{"compound": "AgAl3", "space_group": "Pm-3m", "method": "rev-vdW-DF2", "mean density of states in a window of roughly ±0.2 eV centred on EF [states/eV per atom]": 0.330}
{"compound": "tetragonal Co2 Ga1 Nb1", "space_group": "P4/mmm", "method": "DFT (PBEsol)", "mean density of states in a window of roughly ±0.2 eV centred on EF [states/eV per atom]": 0.709, "average Fermi velocity [10⁵ m/s]": 3.907, "G_VRH [GPa]": 90.73, "Young's modulus E in the Hill approximation [GPa]": 238.8, "C11 [GPa]": 319.2, "C12 [GPa]": 156.1}
{"compound": "cubic zirconium carbide", "system": "at 6 GPa", "method": "DFT (r2SCAN)", "mean density of states in a window of roughly ±0.2 eV centred on EF [states/eV per atom]": 0.133}
{"compound": "hexagonal Cu2 In1 Sn1", "space_group": "P6̄m2", "method": "DFT (PBEsol)", "mean density of states in a window of roughly ±0.2 eV centred on EF [states/eV per atom]": 0.333, "average Fermi velocity [10⁵ m/s]": 10.83, "G_VRH [GPa]": 33.57, "Young's modulus E in the Hill approximation [GPa]": 89.83, "C11 [GPa]": 122.1, "C12 [GPa]": 86.71}
{"compound": "hexagonal titanium diboride", "system": "under biaxial strain of +2% in the (0001) plane", "method": "WC", "mean density of states in a window of roughly ±0.2 eV centred on EF [states/eV per atom]": 0.126}
{"compound": "trigonal Al2 Ca1 Ge2", "space_group": "P3̄m1", "method": "DFT (PBEsol)", "mean density of states in a window of roughly ±0.2 eV centred on EF [states/eV per atom]": 0.122, "orientationally averaged unscreened plasma frequency [eV]": 2.030, "Drude ħω_p (c-axis component) [eV]": 1.547, "mean ρ0 × λ over crystal directions [10⁻¹⁶ Ω m²]": 63.50, "basal-plane ρλ [10⁻¹⁶ Ω m²]": 54.91, "c-axis resistivity–mean free path product [10⁻¹⁶ Ω m²]": 92.44}
{"compound": "tetragonal C1 Mo1 Zr1", "space_group": "I4₁md", "system": "in the unit cell of TiMoC", "method": "revPBE", "mean density of states in a window of roughly ±0.2 eV centred on EF [states/eV per atom]": 0.523}
{"compound": "tetragonal Al5 Mo1 Nb1 Ti1", "space_group": "P4/mmm", "method": "DFT (r2SCAN)", "mean density of states in a window of roughly ±0.2 eV centred on EF [states/eV per atom]": 0.509}